Calculated properties

LAK on r2SCAN geometries gives a Ga atom (neighbours O at 1.85, 1.87, 1.92, 2.01 and 2.07 Å; nearest metal Ga at 2.80 Å; 5.24 Å from the defect) at an O vacancy (charge +1; the missing O was bonded to 2 In, 1 Ga and 1 Zn; nearest metals In at 2.0 Å, In at 2.0 Å, Ga at 2.2 Å, Zn at 2.5 Å and Zn at 3.6 Å) in a-In–Ga–Zn–O with cation ratio In:Ga:Zn = 1:3:2 (remark: a learned potential made the glass; this form is never the stable one in HSE06) a l = 0 component of the spin population in the atom's PAW augmentation sphere of 0.002 electrons, a p component of the local spin magnetization in the PAW sphere of 0.002 electrons and an on-site d spin population (PAW sphere) of 0.001 electrons.